First-principles data

r2SCAN predicts that CoNi2Si3 in Cmmm has a calculated density of 5.82 g cm⁻³, an energy relative to competing phases of 106 meV/atom, an E_coh of 5.03 eV atom⁻¹ and an electronic DOS g(EF) of 0.35 per eV per atom.

r²SCAN+U gives CuTcO4 in P3121 a calculated density of 3.77 g cm⁻³ and an energy relative to competing phases of 20 meV/atom.

r2SCAN gives PbGe24Si11O72 in #3 a calculated density of 3.46 g cm⁻³, an energy relative to competing phases of 87 meV/atom and an E_coh of 5.33 eV atom⁻¹.

Experiment gives NaBiO3 (R-3) a density of 6.5 g/cm³ (given as relative density). r²SCAN+rVV10 predicts that NaBiO3 in P-31c has a calculated density of 6.50 g cm⁻³, an energy relative to competing phases of 23 meV/atom and an E_coh of 3.73 eV atom⁻¹.

r2SCAN gives Cu2PtRe3N6 in P-62m a calculated density of 12.31 g cm⁻³, an E_coh of 5.55 eV atom⁻¹ and an electronic DOS g(EF) of 0.228 per eV per atom.

r²SCAN+rVV10 predicts that ilmenite MgSnO3 has a calculated density of 5.67 g cm⁻³, an energy relative to competing phases of 5 meV/atom and an E_coh of 5.14 eV atom⁻¹.

r2SCAN gives Pd3Ga2Sn4 intermetallic in #164 a calculated density of 8.22 g cm⁻³, an energy relative to competing phases of 52 meV/atom, an E_coh of 3.80 eV atom⁻¹ and an electronic DOS g(EF) of 0.37 per eV per atom.

r²SCAN+rVV10 gives Hg3V2O6 (mercury vanadium oxide) in #2 a calculated density of 8.05 g cm⁻³ and an E_coh of 4.39 eV atom⁻¹.

r²SCAN+rVV10 gives Bi2MoO5Cl2 in #12 a calculated density of 6.55 g cm⁻³, an energy relative to competing phases of 72 meV/atom and an E_coh of 4.46 eV atom⁻¹.

r²SCAN+rVV10 gives Ni6HgIn intermetallic in #187 a calculated density of 10.99 g cm⁻³, an energy relative to competing phases of 129 meV/atom, an E_coh of 4.03 eV atom⁻¹ and an electronic DOS g(EF) of 0.93 per eV per atom.

r2SCAN gives Ba11PbBi8W4O36 in #1 a calculated density of 7.89 g cm⁻³ and an E_coh of 5.29 eV atom⁻¹.

r²SCAN+rVV10 gives AgBeAuO4 (silver beryllium gold oxide) in #129 a calculated density of 7.52 g cm⁻³ and an E_coh of 4.12 eV atom⁻¹.